DFT results

With PBEsol, we obtain for a single Co adatom on the Ru_0.75Cr_0.25 top layer of Ru(0001) (remark: the same calculation in r2SCAN+rVV10 missed its lab check on metal adatoms; the added element's arrangement is assumed) an adatom adsorption energy, E_ads = E(slab+atom) − E(slab) − E(atom) of -4.978 eV. Calculations on a single Mn atom adsorbed on Ni(100) with r2SCAN+rVV10 (remark: this method missed its lab check on metal adatoms) yield an adatom adsorption energy, E_ads = E(slab+atom) − E(slab) − E(atom) of -3.809 eV.